* Hg2SSe in I-42d: PBEsol Hill shear modulus 15.02 GPa, Hill-averaged Young's modulus 41.33 GPa, C11 66.22 GPa, C12 50.21 GPa, C13 50.33 GPa, C33 66.05 GPa
* Cd2Zn5S4Se3 in R3m: PET-OMAD-S (machine-learned potential) Hill shear modulus 25.21 GPa, Hill-averaged Young's modulus 66.86 GPa, C11 96.55 GPa, C12 48.32 GPa, C13 41.26 GPa, C33 123.1 GPa
* HgCuAgGeSe4 in I-4: PET-OMAD-S (machine-learned potential) Hill shear modulus 16.94 GPa, Hill-averaged Young's modulus 46.34 GPa, C11 74.14 GPa, C12 53.12 GPa, C13 51.40 GPa, C33 66.73 GPa
* Ca2Mg2SnGe in Imma: MACE-MPA-0 (machine-learned potential) Hill shear modulus 26.75 GPa, Hill-averaged Young's modulus 66.23 GPa, highest zone-center phonon frequency of the computed cell 267.3 cm⁻¹, ΔH_mix relative to CaMgSn (P4/nmm) and CaMgGe (P4/nmm) 14.37 meV per atom, Voigt-Reuss-Hill Poisson ratio ν_VRH 0.238, polycrystalline longitudinal elastic wave velocity v_l 4.745 km s⁻¹
* Cd2MgS2Te in I-4m2: PBEsol Hill shear modulus 15.74 GPa, Hill-averaged Young's modulus 42.88 GPa, C11 82.58 GPa, C12 34.96 GPa, C13 45.64 GPa
* BaSrAg2Zn2 in P-3m1: PBEsol Hill shear modulus 11.34 GPa, Hill-averaged Young's modulus 30.81 GPa, C11 68.26 GPa, C12 43.04 GPa, C13 31.35 GPa, C33 30.70 GPa
* Sc3S4 in C2/m: SevenNet-l3i5 (machine-learned potential) Hill shear modulus 35.03 GPa, Hill-averaged Young's modulus 87.42 GPa, Voigt-Reuss-Hill Poisson ratio ν_VRH 0.248, polycrystalline longitudinal elastic wave velocity v_l 5.855 km s⁻¹, transverse wave speed c_T in a polycrystalline solid 3.390 km s⁻¹, θ_D^el 409.5 K
* CdZn4SSe4 in R3m: PET-OMat-S (machine-learned potential) Hill shear modulus 24.28 GPa, Hill-averaged Young's modulus 63.37 GPa, C11 89.96 GPa, C12 36.31 GPa, C13 32.57 GPa, C33 104.8 GPa